[SevenNet-0 (machine-learned potential)] WRu2Pt (P4/mmm) (remark: without LO-TO splitting): ω_max(Γ) = 132 cm^-1
[LDA] Co3Ag2Ni3 (P3m1): magnetic moment per atom = 0.8 μB per atom
[DD-RSH-CAM] CsKBr2 (Fm-3m), on the lattice of RbKBr2: computed lowest direct band-gap energy E_dir = 7.426 eV
[r2SCAN-L] Ge2LuMn2 (Fmmm): computed bandgap = 0.0 eV